| crystal | space group | case | functional | remark | electron work function [eV] |
|---|---|---|---|---|---|
| CrAs | Pnma | (010) surface, 7.2 Å film | LDA | - | 4.77 |
| Na2Au2PbGe | Cm | (010) surface, film thickness 9.3 Å | r²SCAN | - | 3.71 |
| yttrium monochloride | - | S at the Cl position in a sheet, S doping level: 12.5% | PBE | doubtful | 4.32 |
| Ti3Cu2Al | Pmmn | (010) surface, film thickness 16.7 Å | LDA | - | 4.01 |